Computed values

formula  symmetry  system  functional  remark  result
silicon carbide (SiC)  F-43m  phosphorus on a silicon site at an antiphase domain boundary lying on (110), after sliding sideways from the ideal structure, charge +1  PBEsol on r2SCAN geometries  not checked against measurements; the reference site may not be converged  segregation energy at the site closest to the fault plane (negative = bound) -0.682 eV
ruthenium (Ru)  P6_3/mmc  Te substituting for Ru at the I2 intrinsic stacking fault on (0001)  PBEsol on r2SCAN geometries  not checked against measurements; the reference site may not be converged  segregation energy at the site closest to the fault plane (negative = bound) -0.852 eV
rhodium (Rh)  Fm-3m  Cr_Rh at the (111) intrinsic stacking fault  RPBE on r2SCAN geometries  not checked against measurements  segregation energy at the site closest to the fault plane (negative = bound) -0.076 eV; minimum segregation energy among sites near the fault, negative if attractive -0.074 eV
copper (Cu)  Fm-3m  V solute atom at an Cu lattice site, coherent TB on (111),  r2SCAN  not checked against measurements  segregation energy at the site closest to the fault plane (negative = bound) 0.030 eV; minimum segregation energy among sites near the fault, negative if attractive -0.004 eV
Cu substituting for one Si atom at a depth of 3.0 Å in Co/Si-terminated CoSi(100)  -  -  BEEF-vdW on rescaled rev-vdW-DF2 geometries  the same calculation in rev-vdW-DF2 missed its lab check on pure metals  energy change on moving the impurity to this site from an equivalent site 4.4 Å below the surface 0.01 eV